Calculated properties

r2SCAN+rVV10 predicts that a polar Pca2_1 Hf0.5Zr0.5O2(001) slab between two RuAl(110) electrodes held at the same potential (8 cation planes thick, ordered alloy, CsCl-type RuAl strained to fit the film, abrupt single-domain model, polarization counted from cubic fluorite, with 1/2 F added for each outermost cation at its top interface, polarized toward the top interface, at the interface that the polarization points away from) (remark: not checked against measurements) has an areal density of contacts from the film's Zr to the electrode's Al of 2.5 per nm², a shortest length of contacts from the film's Zr to the electrode's Al of 2.95 Å, a mean length of contacts from the film's Zr to the electrode's Al of 2.98 Å, an areal density of contacts from the film's Hf to the electrode's Al of 5.0 per nm², a shortest length of contacts from the film's Hf to the electrode's Al of 3.07 Å and a mean length of contacts from the film's Hf to the electrode's Al of 3.24 Å.